We ran DD-PBE0 on HSE06 geometries on substitutional platinum complexed with substitutional indium in Si (charge 0, spin 1/2, about Cs symmetry, nucleus: Si with 3 Si at 2.32 to 2.34 Å and 1 In at 2.54 Å, 6.22 Å from the atom with the most spin) (remark: the isotropic part lacks core polarization) and found that its A_iso(²⁹Si) is -19.0 MHz and its anisotropic ²⁹Si hyperfine constant b (A∥ = a + 2b) is -7.07 MHz.

When an ordered monolayer of the carboxylic acid C8H8O2 (R-COOH → RCOO* + H*, R = benzyl, H* on a surface anion) on bare m-HfO2(-111) surface (4.58 × 10¹⁴ molecules/cm², 2 per cell) is calculated with rev-vdW-DF2 (remark: not checked against measurements), the monolayer formation energy per molecule from the uncoated substrate and the vapor (negative values favorable) is -2.31 eV and the monolayer formation energy per unit area from the uncoated surface and the gas (negative if favourable) is -10.6 eV/nm².